Computed values

rhombohedral NiCuAl2 (R3m); DFT-PBE; cell volume per atom 13.5 A^3/atom